Computed values

GW (G₀W₀@r2SCAN) run on S7SeSn2Zr2 (P3m1) finished: calculated energy band gap = 1.6 eV
r2SCAN run on Br2ClCs3 (P-3m1) (remark: doubtful) finished: mh* (harmonic average over directions) = 2.346 m₀